Formula & Symmetry & Functional & Result \\
\hline
BGGS & P1 & DFT (r2SCAN) & slope of E$_g$ versus pressure -57.2 meV/GPa; calculated volume deformation potential of the band gap a$_V$ 2.01 eV; bulk modulus B 35.1 GPa \\
lanthanum magnesium nickel arsenide La$_2$MgNi$_4$As$_3$ & P-4m2 & DFT (r2SCAN) & imaginary dielectric function ε$_2$ (interband only) at 3 eV 8.9; imaginary dielectric function ε$_2$ (interband only) at 5 eV 8.0 \\
Y$_4$Ag$_3$In intermetallic & R-3m & DFT (r2SCAN) & ⟨V$_{Bader}$⟩(Y) 17.5 Å³; ⟨V$_{Bader}$⟩(Ag) 30.8 Å³; ⟨V$_{Bader}$⟩(In) 34.3 Å³ \\
C$_{18}$H$_{12}$Br$_2$F$_4$N$_2$ & P-1 & r2SCAN+rVV10 & heat of formation -0.20 eV per atom \\